Simulation summary

compound, system, method, remark, result
amorphous SiO2 with 4.1×10¹⁴ OH/cm², "reaction [C2H3O2]* + MoO2Cl2 → Cl* + [C2H3O2]MoO2Cl at a full inhibitor layer of acetic acid (bound by AcOH + OH* → C2H3O2* + H2O; 3.4 per nm²), surface cell area 1.45 nm², p = 10 Pa", transition-state theory on ωB97M-V//r²SCAN+rVV10, not checked against measurements; a higher saddle may lie on the way; an unconfirmed saddle; one patch of a glass that a learned potential made; the by-product is still bonded; the slab has a lower form; with estimated vibrations, "log10 of the net rate per site in s⁻¹ at 250 °C, ignoring competing reactions -7.9; log10 of the net rate per site in s⁻¹ at 400 °C, ignoring competing reactions -6.3; log10 of the net rate per site in s⁻¹ at 550 °C, ignoring competing reactions -5.2"
amorphous Al2O3 with 7.2×10¹⁴ OH/cm², "reaction O-[C4H12NSi]* + Mo(NMe2)4 → O-Mo(NMe2)3* + [C4H12NSi]NMe2 (Mo(NMe2)4 = tetrakis(dimethylamido)molybdenum) at a full inhibitor layer of bis(dimethylamino)dimethylsilane (bound by SiMe2(NMe2)2 + H* → SiC4H12N* + C2H7N; 1.8 per nm²), less one molecule per cell,, surface cell area 1.11 nm², p = 10 Pa", transition-state theory on optB88-vdW//r²SCAN+rVV10, "not checked against measurements; from a constrained structure, not a true saddle; its electronic state is in doubt; one patch of a glass that a learned potential made; the slab has a lower form; the true top may be higher; with estimated vibrations", "log10 of the net rate per site in s⁻¹ at 150 °C, ignoring competing reactions -18.8; log10 of the net rate per site in s⁻¹ at 250 °C, ignoring competing reactions -16.3; log10 of the net rate per site in s⁻¹ at 350 °C, ignoring competing reactions -14.6"
Ru(0001) (clean surface), "reaction C4H11OSi* + H2O → SiMe3(OMe) + OH* at a full inhibitor layer of methoxytrimethylsilane (bound by SiMe3(OMe) → SiC4H11O* + ½ H2; 2.5 per nm²), surface cell area 1.57 nm², p = 10 Pa", transition-state theory on r²SCAN+rVV10, this method missed its lab check on layers' densities and losses; includes a rearrangement of the surface; some of the layer's molecules broke further as it was packed; the loss may only thin the layer, "log10 of the net rate per site in s⁻¹ at 150 °C, ignoring competing reactions -2.6; log10 of the net rate per site in s⁻¹ at 250 °C, ignoring competing reactions -1.7; log10 of the net rate per site in s⁻¹ at 350 °C, ignoring competing reactions -1.1; log10 of the net rate per site in s⁻¹ at 450 °C, ignoring competing reactions -0.6"
amorphous Si3N4 with 4.3 NH2 and 4.3 NH per nm², "reaction N-H* + PH2(tBu) → N-PH2* + isobutane (PH2(tBu) = (tert-butyl)phosphine), 1.16 nm² cell, gas at 10 Pa", transition-state theory on ωB97M-V//r²SCAN+rVV10, r2SCAN+rVV10 missed its lab check on sticking probabilities; its edge-sharing tetrahedra may be unusually reactive; one patch of a glass that a learned potential made; the slab has a lower form; with estimated vibrations, "log10 of the net rate per site in s⁻¹ at 150 °C, ignoring competing reactions -30.4; log10 of the net rate per site in s⁻¹ at 250 °C, ignoring competing reactions -24.7; log10 of the net rate per site in s⁻¹ at 350 °C, ignoring competing reactions -20.8; log10 of the net rate per site in s⁻¹ at 450 °C, ignoring competing reactions -18.0"
W(110) (clean surface), "reaction HfCp(NMe2)3 → C11H22HfN3* + H* (by C-H scission; HfCp(NMe2)3 = (cyclopentadienyl)tris(dimethylamido)hafnium) at a full inhibitor layer of butylphosphonic acid (bound by BuPO3H2 → PC4H10O3* + ½ H2; 5.4 per nm²), surface cell area 1.48 nm², p = 10 Pa", transition-state theory on r²SCAN+rVV10, "not checked against measurements; a surface atom is drawn up, over an unknown barrier; from a constrained structure, not a true saddle; the final products' energy is unknown; with estimated vibrations", "log10 of the net rate per site in s⁻¹ at 150 °C, ignoring competing reactions -118.8; log10 of the net rate per site in s⁻¹ at 250 °C, ignoring competing reactions -97.5; log10 of the net rate per site in s⁻¹ at 350 °C, ignoring competing reactions -83.0"